rev-vdW-DF2 gives Al(N(CH3)2) adsorbed on Al/Cu-terminated θ-CuAl2(101) a nearest surface Cu distance from adsorbate Al of 2.41 Å, a nearest-neighbor distance from adsorbate Al to surface Al of 2.67 Å, a nearest surface Al distance from adsorbate N of 2.06 Å, an internal Al-N bond length of the adsorbate of 1.95 Å and an internal C-N bond length of the adsorbate of 1.49 Å.